## GaSb, doped with 10^17.8 cm⁻³ Zn, grown at 400 °C with anion share 0.8 and 10^−1 bar of hydrogen, annealed at 400 °C
VASP (PBEsol with hybrid band edges) results
common logarithm of the number of holes per cubic centimeter: 17.80
log10 of the compensating charge density in e/cm³: 12.42
log₁₀ solid solubility (cm⁻³): 20.12
dopant chemical potential relative to saturation: -0.717 eV

## TlCdHfF<sub>7</sub> (space group Cmcm, #63)
PET-MAD corrected by r2SCAN, by classical dynamics results
Arrhenius activation energy of fluorine diffusivity in the pristine bulk crystal from MD simulations using a DFT-corrected machine-learning potential: 0.57 eV